Simulation summary

Within HSE06-D3//r2SCAN+rVV10, Mo(CO)6 adsorbed on α-cristobalite SiO2(101) with 4.9 single silanols per nm² (coverage 0.61 per nm², intact) (remark: the same calculation in r2SCAN+rVV10 missed its lab check) is found to have an adsorption energy (negative if bound) of -0.61 eV.

hexafluoroacetylacetone (enol) adsorbed on Si(111), with one H on each top Si atom (coverage 0.87 per nm², intact) was studied in ωB97M-V//r2SCAN+rVV10 (remark: not checked against measurements; at best metastable, as a reacted form is lower in r2SCAN+rVV10), where its adsorption energy (negative if bound) equals -0.43 eV.

SiH(NMe2)3 adsorbed on bare rutile SnO2(110) (coverage 0.78 per nm², intact) was studied in HSE06-D3//r2SCAN+rVV10 (remark: not checked against measurements; depends on the slab's thickness; at best metastable, as a reacted form is lower in r2SCAN+rVV10), where its adsorption energy (negative if bound) equals -2.50 eV.

Within RPBE, OH on a distorted clean cubic TaN(100) surface (molecular adsorption, coverage 0.65 nm⁻²) (remark: the same calculation in r2SCAN+rVV10 missed its lab check; the thin slab distorts; the surface is metastable, as it has a lower form) is found to have an adsorption energy (negative if bound) of -4.14 eV.